InMnRh2 in P4/mmm, no. 123; DFT (PBEsol); average volume per atom 14.9 Å^3/atom